Computed values

Within GGA-PBEsol, Sb substituting for S in AgCNS (Pnnm) (1 in 16) is found to have a net spin moment of the cell of 0.995 μB and a largest spin moment on one atom of 0.088 μB.